We ran r2SCAN on gallium ruthenium oxide (GaRuO4) in P2_1/c, no. 14 (remark: without scattering by spins) and found that its lattice thermal conductivity κa at 300 K from r2SCAN BTE calculations is 17.03 W m⁻¹ K⁻¹, its r2SCAN lattice thermal conductivity κL in the b direction at 300 K from the phonon Boltzmann equation is 14.96 W m⁻¹ K⁻¹, its lattice thermal conductivity κL in the c direction at 300 K from the phonon BTE with the r2SCAN functional is 17.26 W m⁻¹ K⁻¹, its direction-averaged phonon thermal conductivity of the isotopically pure crystal at 300 K from the Boltzmann transport equation with r2SCAN is 17.24 W m⁻¹ K⁻¹ and its max. principal κL (300 K, BTE, r2SCAN) is 20.36 W m⁻¹ K⁻¹.
When the (100) surface plane of platinum gold telluride (PtAuTe4) in P2/m, no. 10 is calculated with r2SCAN+rVV10, the work function is 4.86 eV.
We ran r2SCAN+rVV10 on Ag2GeHgSSe3 in Cm, no. 8 and found that its formation energy from the elements is -0.23 eV per atom.
We ran HSE06 on As2Be4Te in I-4m2, no. 119 and found that its calculated minimum direct band gap is 1.70 eV.
We ran r2SCAN+rVV10 on a (01-11)-oriented ordered Sr0.5Ca0.5In2SbAs surface in P-3m1, no. 164 and found that its surface energy σ is 0.77 J m⁻².
When In5Sb3SnTe in P1, no. 1 is calculated with r2SCAN+rVV10, the formation energy from the elements is -0.20 eV per atom.
We ran a learned potential, at 300 K with vibrations, on a structure that the potential relaxed and DFT didn't on LaAsO4 in I41/amd and found that its volume at 300 K from a machine-learned potential including vibrational effects is 14.84 Å3/atom.
When rubidium cadmium zinc arsenide (Rb2CdZn4As4) in Cmcm, no. 63 (temperature: 300) is calculated with r2SCAN, the lattice thermal conductivity κL in the c direction at 300 K from the phonon BTE with the r2SCAN functional is 1.47 W m⁻¹ K⁻¹.